Simulation summary

## CrBaO4 (110) (I41/amd, No. 141), 8.3 Å film
AM05 results
surface energy γ: 0.36 J m⁻²

## Cs2ZrO3 (Cmcm), neutral Cs vacancy, 36-atom cell, from the pure elements
HSE06 results
remark: doubtful: it includes the strain energy of another functional's geometry
formation energy E_f: 3.98 eV

## MnAg2SbSe4 (Pmn21, No. 31), neutral selenium vacancy (V_Se) (site 1 of 3), 32-atom cell, from the pure elements
PBEsol results
formation energy E_f: 0.89 eV

## BiHfMg (100) (P4/nmm, No. 129), 4.3 Å film
r2SCAN results
electronic density of states near the Fermi level (within about 0.2 eV): 1.203 states/eV per atom

## BaZnSe2 (P42/m), Sb substituting for Zn, 1 in 8
HSE06 results
avg. dopant–NN distance (6 neighbors): 2.960 Å
relative change in volume per atom: 0.615 %

## ZrVRh6 (P4/mmm), neutral Rh-on-V antisite, 32-atom cell
r2SCAN results
electronic density of states near the Fermi level (within about 0.4 eV): 0.835 states/eV per atom

## Cu5Co2 (100) (C2/m, No. 12), 4.1 Å film
LDA results
electronic density of states near the Fermi level (within about 0.2 eV): 0.790 states/eV per atom
spin polarization near EF: -57.03 %
maximum atom-resolved spin moment: 1.675 μ_B

## Cr3Sn2Se8 (C2/m, No. 12), neutral selenium vacancy (V_Se) (next to 2 Cr and 1 Sn), 26-atom cell
r2SCAN results
average nearest-neighbor outward relaxation at the defect site: -0.212 Å
maximum atomic displacement in the host lattice: 1.744 Å

## PbCdSn2Se4 (Pm), neutral Sn interstitial, 32-atom cell, from the pure elements
mBEEF results
remark: doubtful: it includes the strain energy of another functional's geometry
formation energy E_f: 1.59 eV

## Bi3La4Te (I4/mmm, No. 139), iron on the bismuth site (Fe_Bi) (site 1 of 2), 1 in 12
PBEsol results
electronic density of states near the Fermi level (within about 0.4 eV): 0.371 states/eV per atom

## ordered Mg0.2Zn0.8S0.6Te0.4 (Cm, No. 8), neutral tellurium vacancy (V_Te) (next to 3 Mg and 1 Zn), 30-atom cell
r2SCAN results
average nearest-neighbor outward relaxation at the defect site: -0.297 Å
maximum atomic displacement in the host lattice: 0.539 Å

## TaTi3C2N2 (11-20) (R-3m, No. 166), 4.6 Å film
HSE06 results
remark: doubtful: it includes the strain energy of another functional's geometry
surface energy γ: 3.52 J m⁻²

## IrSbAs, thin film exposing the (001) face, about 9 Å thick (on the ordered crystal's own axes), with Bi for the outermost As
mBEEF results
electronic density of states near the Fermi level (within about 0.2 eV): 0.482 states/eV per atom

## ordered Sr0.25Ca0.75Pt2 (Cm, No. 8), barium on the calcium site (Ba_Ca) (next to 1 Ca, 12 Pt and 3 Sr), 1 in 9
HSE06 results
substitution energy: 0.43 eV

## AlCu4Ni2 (11-20) (R3m, No. 160), 5.1 Å film
r2SCAN results
calculated electronic band gap: 0.00 eV

## Sn3InAu4Sr2 (P-4m2, No. 115), aluminum on the indium site (Al_In), 1 in 4
PBEsol results
electronic density of states near the Fermi level (within about 0.4 eV): 0.391 states/eV per atom

## Ca2ScBiO6 (P21/c)
LDA results
remark: doubtful: it includes the strain energy of another functional's geometry
formation energy: -2.86 eV atom⁻¹

## SnNi2Ce2 (010) (Immm, No. 71), 11.5 Å film
r2SCAN results
magnetization M: 0.40 μB/atom

## PdRh2MgB (P2/m, No. 10), copper on the palladium site (Cu_Pd), 1 in 6
r2SCAN results
length of lattice vector a: 4.082 Å
cell length b: 4.083 Å
cell parameter along the c axis: 4.091 Å
avg. dopant–NN distance (2 neighbors): 1.972 Å
relative change in volume per atom: -0.844 %

## MgSnN2 (I-42d), (110) surface, 5.1 Å film
MS1 results
CBM depth below vacuum: 4.09 eV

## AmOBr (P4/nmm, No. 129), neutral americium vacancy (V_Am), 24-atom cell, from the pure elements
PBEsol results
remark: doubtful
formation energy E_f: 6.69 eV

## MgSiPAs (010) (Cc, No. 9), 16.5 Å film
mTASK results
CBM depth below vacuum: 3.76 eV

## MoTaO4 (100) (Cmmm, No. 65), 13.9 Å film
HSE06 results
electronic density of states near the Fermi level (within about 0.2 eV): 0.343 states/eV per atom

## TaNbCrFe (P4mm), (110) surface, 6.5 Å film
PBEsol results
electronic density of states near the Fermi level (within about 0.2 eV): 0.926 states/eV per atom
spin polarization near EF: -34.64 %
maximum atom-resolved spin moment: 1.429 μ_B

## Hf2CN (P4/nmm), (100) surface, 6.4 Å film
PET-OMAD-S (machine-learned potential) results
surface energy γ: 3.29 J m⁻²

## SnTaS3Se (P3m1, No. 156), nitrogen on the sulfur site (N_S) (site 2 of 3), 1 in 12
r2SCAN+D3(BJ) results
electronic density of states near the Fermi level (within about 0.4 eV): 0.387 states/eV per atom

## Ge2SeTe (Pmc21), sheet, 3 layers
LDA results
remark: doubtful: the cells may differ in a second way, such as a distortion that only some of them made, so their differences needn't come from the stated change
ionization potential (IP): 4.59 eV

## NbWMoS6 (P3m1), As substituting for S (site 1 of 6), 1 in 24
HSE06+D3(BJ) results
electronic density of states near the Fermi level (within about 0.4 eV): 0.192 states/eV per atom

## ordered In0.875Ga0.125P0.75Sb0.25 (Cm, No. 8)
r2SCAN results
calculated largest Eg near the Fermi energy: 0.638 eV
calculated energy gap between occupied and unoccupied states: 0.638 eV

## InMg3Co (P4/mmm, No. 123)
PET-OMat-S (machine-learned potential) results
cell volume per atom: 22.9 A^3/atom

## Al4Cu3Co (P4/mmm, No. 123), zinc on the aluminum site (Zn_Al) (next to 6 Al and 8 Cu), 1 in 16
SOGGA results
electronic density of states near the Fermi level (within about 0.4 eV): 0.295 states/eV per atom
spin polarization near EF: -7.54 %
total spin magnetic moment of the cell: 1.925 μ_B
maximum atom-resolved spin moment: 0.517 μ_B

## Zn3Cu2Rh2 (0001) (R-3m, No. 166), 18.1 Å film
r2SCAN results
average nearest-neighbour interatomic distance: 2.491 Å
slab thickness d between the centres of the outermost atoms: 16.73 Å
minimum interatomic distance: 2.384 Å